Task: estimate the optB88-vdW//rev-vdW-DF2 result for Al(C2H5)2F* → Al(C2H5)2* + F* on the Al-terminated Ni2Al3(10-11) surface (remark: this method puts whole depositions too far uphill).
Answer: reaction energy (each species adsorbed separately) 0.17 eV

Task: estimate the r²SCAN+rVV10 result for the ligand transfer F* + AlCl(CH3)2 → Cl* + AlF(CH3)2, which hands Cl to a top Sc atom (originally bonded to 5 F; already with 1 Cl in place of as many F) on ScF3(100) at its fivefold site (1.62 nm² cell) (remark: not checked against measurements; other bonds change too).
Answer: reaction energy (from the separated reactants to the separated products) 0.14 eV, reaction energy (from the separated reactants to the adsorbed products, before desorption) -1.76 eV and desorption energy of the gaseous product 1.90 eV

Task: estimate the optB88-vdW//rev-vdW-DF2 result for *SiH3OCH3 decomposition to *CH3O + *SiH3 over the Si-terminated (021) facet of ZrSi2 (lattice constants c < a < b) (remark: not checked against measurements).
Answer: reaction energy (each species adsorbed separately) -1.31 eV

Task: estimate the optB88-vdW//rev-vdW-DF2 result for the reaction AlH(CH3)2* → AlH(CH3)* + CH3* on Al-terminated θ-CuAl2(001) precovered with 2.2 hfac per nm² (1.83 nm² cell, hfac: hexafluoroacetylacetonate) (remark: this method puts whole depositions too far uphill; the layer rearranges into a lower form than its reference; the surface itself rearranges; the search may have missed a lower arrangement of the layer).
Answer: reaction energy (each species adsorbed separately) -0.41 eV

Task: estimate the RPBE//rev-vdW-DF2 result for dissociation of adsorbed N2H4 into 2 adsorbed NH2 on Mo(321) at a F precoverage of 10.8 nm⁻² (cell cross-section 1.11 nm^2) (remark: not checked against measurements; the layer rearranges into a higher form than its reference, and a lower one may exist).
Answer: reaction energy (each species adsorbed separately) -1.78 eV

Q: What does rev-vdW-DF2 give for the step in which adsorbed TiCl2 and adsorbed H react to give adsorbed TiCl and adsorbed HCl on Si/Ti-terminated Ti5Si3(0001) (remark: this method puts whole depositions too far uphill; the program warned about an electronic state)?
A: The reaction energy (each species adsorbed separately) is 3.18 eV.

Q: What does HSE06-D3(BJ)//r²SCAN+rVV10 give for the reaction O-H* + O-Ga(NMe2)2* → (O)2Ga(NMe2)* + HNMe2 (later ligand exchange; following O-H* + Ga(NMe2)3 → O-Ga(NMe2)2* + HNMe2; the grafted Ga is bonded to one O and one OH of the surface) on hydroxylated β-Ga2O3(010) surface (5.8 terminal OH nm⁻², 5.8 bridging OH nm⁻²) (periodic surface cell, 1.37 nm²) (remark: not checked against measurements; other bonds change too)?
A: The reaction energy (to the separated products) is 0.86 eV, the reaction energy (to the adsorbed products, before desorption) is 0.21 eV and the desorption energy of the gaseous product is 0.65 eV.

Task: estimate the r²SCAN on r²SCAN+rVV10 geometries result for the reaction Al-N + CH3OH → Al-OCH3 + H-N of one molecule with one Al-N bond in amorphous-phase AlN (one 1.86 Å bond, chosen for its low-lying saddle point, between the attacked Al (bonded to 4 N) and the leaving N (bonded to 4 Al, at 86°, 107° and 162° to the bond)) (remark: the same calculation in r2SCAN+rVV10 missed its lab check on reaction energies; a learned potential made the glass; other bonds change too; the search is unsure in glasses with a metal; the molecule falls apart with no barrier; the attacked bond doesn't fully break).
Answer: reaction energy (from the free gas and the empty glass, negative if favourable) 2.21 eV